DFT results

[r2SCAN+rVV10] fluorinated monoclinic HfO₂(-111) surface (18.3 F/nm²), surface F atom (bonded to Hf, and to Mo of the adsorbate; 0.6 Å below the adsorbate-free surface's top heavy atom) beside intact adsorbed MoO2Cl2, adsorbate coverage of 0.76 per nm² (remark: the surface is metastable, as it has a lower form; a bond of the surface opens): bond length F-Hf = 1.98 Å, bond length F-Mo (to the adsorbate) = 2.34 Å